Calculated properties

* cubic CuAu (space group Pm3̄m, no. 221), (110) facet, 8.6 Å film: r²SCAN+SOC workfunction 5.00 eV
* hexagonal GaMg (space group P6̄m2, no. 187), (112̄0) facet, 4.7 Å film: r²SCAN+SOC workfunction 3.93 eV
* trigonal Al₅Ag (space group P3̄m1, no. 164), (101̄0) facet, 9.9 Å film: r²SCAN workfunction 4.20 eV
* tetragonal Pd₂Nb (space group I4/mmm, no. 139), (100) facet, 6.7 Å film: HSE06 workfunction 4.33 eV
* Al₅Pd₂Zr, film, in (100) orientation,, about 10 Å thick (on the ordered crystal's own axes): HSE06 workfunction 4.52 eV
* tetragonal CuBa₂N₂ (space group I4/mmm, no. 139), (100) facet, 4.0 Å film: r²SCAN workfunction 1.49 eV
* Cu2HfP2 (space group P-3m1), (11-20) surface, 9.4 Å film: vdW-DF2 (remark: doubtful) workfunction 4.54 eV
* TaSn (space group P213), (001) surface, 5.4 Å film: HSE03 (remark: doubtful) workfunction 3.97 eV
* tetragonal Ir₅Ru (space group P4/mmm, no. 123), (110) facet, 3.8 Å film: HSE06 workfunction 5.77 eV
* cubic GaPdBa (space group P2₁3, no. 198), (110) facet, 9.6 Å film: r²SCAN workfunction 2.21 eV
* CuAg₄, film, in (001) orientation,, about 9 Å thick ({111} on the underlying cubic axes), with Zn for the outermost Ag: WC workfunction 4.23 eV
* hexagonal CoIr (space group P6̄m2, no. 187), (112̄0) facet, 7.9 Å film: r²SCAN workfunction 4.61 eV
* orthorhombic Pd₃Ta (space group Pmmn, no. 59), (100) facet, 11.3 Å film: PBEsol workfunction 4.92 eV
* orthorhombic Zr₂MgN₃ (space group Pnma, no. 62), (001) facet, 4.8 Å film: HSEsol workfunction 2.83 eV
* tetragonal AgPdCaSi₂ (space group I4̄m2, no. 119), (100) facet, 10.5 Å film: HSEsol workfunction 4.17 eV
* YRe4Si2 (space group P42/mnm), (001) surface, 10.3 Å film: r²SCAN workfunction 4.58 eV